Simulation summary

* germanium (100)-(2×1) surface with one OH group and one hydrogen atom per dimer and the groups lined up on one side of the row, band of the Hf-N stretch of N bonded to two C and Hf (mixed with the skeletal bend at CH2 bonded to C and N; the 3rd highest in wavenumber of 3 such; one mode per cell) at the reacting site after the step O-H* + Hf(NEtMe)4 → O-Hf(NEtMe)3* + HNEtMe, cell area 1.3 nm²: DFT-PBEsol (remark: the product may have lower forms) d_avg of the bonds involved in the stretching mode 2.093 Å
* (001) facet of monoclinic HfO2 hydroxylated to 7.6 bridging OH sites per nm², band of the O-H stretch of hydrogen-bonded OH bonded to two Hf (2 modes per cell) at the reacting site before the step O-H* + SiMe3(NMe2) → O-SiMe3* + HNMe2, cell area 1.1 nm²: rev-vdW-DF2 d_avg of the bonds involved in the stretching mode 0.995 Å
* otherwise H-saturated Si(111) surface, band of the Si-Si stretch of SiH3 bonded to Si (mixed with the motion of the slab's own bonds; one mode per cell) at the reacting site after the step SiH4(g) → SiH3* + H* (at two neighbouring top atoms (bare Si and bare Si)), cell area 1.2 nm²: rev-vdW-DF2 (remark: the product may have lower forms) d_avg of the bonds involved in the stretching mode 2.351 Å
* amorphous SiO2 with 4.1 OH/nm², band of the antisymmetric Si-C stretch of CH3 bonded to Si (mixed with the rock of CH3 bonded to Si; skeletal bend at Si bonded to two C, N and O; one mode per cell) at the reacting site after the step O-H* + SiMe3(NMe2) → O-SiMe2(NMe2)* + CH4, cell area 1.5 nm²: rev-vdW-DF2 (remark: one small patch, and a learned potential made the glass; the product may have lower forms) d_avg of the bonds involved in the stretching mode 1.861 Å
* hydroxylated α-Al2O3(0001) with a bridging OH density of 15.3 nm⁻², band of the C-H stretch of CH bonded to two C and Hf (the lower in wavenumber of 2 such; one mode per cell) at the reacting site after the step O-H* + Hf(MeCp)2Me(OMe) → O-Hf(MeCp)2(OMe)* + CH4, cell area 1.4 nm²: r2SCAN+rVV10 (remark: the product may have lower forms) d_avg of the bonds involved in the stretching mode 1.089 Å, Cartesian harmonic force constant k coupling the two atoms along their bond 31.0 eV/Å²
* β-Si3N4(0001) (NH2: 6.0 nm⁻², NH: 6.0 nm⁻²), band of the Si-N stretch of NH2 bonded to Si (mixed with the motion of the slab's own bonds; one mode per cell) at the reacting site before the step N-H* + SiMe3Cl → N-SiMe3* + HCl, cell area 1.5 nm²: DFT-PBEsol d_avg of the bonds involved in the stretching mode 1.732 Å
* GaN(0001) with NH3 on one quarter of the topmost Ga atoms and NH2 on all the others, band of the antisymmetric N-H stretch of weakly hydrogen-bonded NH2 bonded to Ga (the higher in wavenumber of 2 such; 3 modes per cell), cell area 1.0 nm²: DFT-PBEsol (remark: the slab has an unscreened polarization field) d_avg of the bonds involved in the stretching mode 1.026 Å